Calculated properties

Task: estimate the r²SCAN result for an O atom (bonded to 1 In, 1 Ga and 1 Zn; 3.03 Å from the defect) at interstitial H (charge -1; as H on metal; nearest metals Zn at 1.8 Å, In at 1.9 Å, In at 2.8 Å, Ga at 2.8 Å and In at 3.1 Å) in amorphous InGaZnO4 of low density (5.24 g/cm³) (remark: not checked against measurements; a learned potential made the glass; usually not the lowest form at this charge; without the cell's charged background, about 0.2 eV higher per unit of positive charge; with the core hole its sign may differ).
Answer: initial-state O 1s binding energy relative to the average for oxygen in the defect-free film -0.07 eV and initial-state chemical shift of the O 1s XPS binding energy from the same atom's defect-free value 0.12 eV